C₄H₃AgN₂O (space group P2₁/c, No. 14) | r²SCAN+rVV10 | rms displacement at 298 K (Ag, a) 0.173 Å | rms displacement at 298 K (Ag, b) 0.173 Å | rms displacement at 298 K (Ag, c) 0.117 Å | rms displacement at 298 K (C, a) 0.134 Å | rms displacement at 298 K (C, b) 0.135 Å | rms displacement at 298 K (C, c) 0.113 Å
SmMoO4F (space group P21/c) | DFT-r2SCAN | rms displacement at 298 K (O, a) 0.113 Å | rms displacement at 298 K (O, b) 0.109 Å | rms displacement at 298 K (O, c) 0.109 Å | rms displacement at 298 K (F, a) 0.121 Å | rms displacement at 298 K (F, b) 0.103 Å | rms displacement at 298 K (F, c) 0.102 Å
YGeF₇ (space group P2₁, No. 4) | DFT-r2SCAN | rms displacement at 298 K (F, a) 0.124 Å | rms displacement at 298 K (F, b) 0.127 Å | rms displacement at 298 K (F, c) 0.104 Å
TiVO₄ (space group Cm, No. 8) | r²SCAN+U | rms displacement at 298 K (Ti, a) 0.067 Å | rms displacement at 298 K (Ti, b) 0.066 Å | rms displacement at 298 K (Ti, c) 0.062 Å | rms displacement at 298 K (V, a) 0.063 Å | rms displacement at 298 K (V, b) 0.064 Å | rms displacement at 298 K (V, c) 0.061 Å